DFT results

Crystal & Space group & Case & Functional & Average DOS within approximately ±0.4 eV of the Fermi level [states/eV per atom] \\
\hline
Sr5MgZn2 & Fmmm & La substituting for Sr (9-fold site), 1 in 20 & PBEsol & 1.131 \\